First-principles data

compound  system  functional  remark  ΔΦ [eV]
bare (111)-oriented copper surface  ordered monolayer of the alkyne C20H38 (R-C≡CH → RCC* + ½ H2, R = octadecyl), 3.64 molecules per nm², 1 per cell  r²SCAN+rVV10 on rev-vdW-DF2 geometries  this kind of calculation missed its lab check; such changes were mostly too negative  -1.85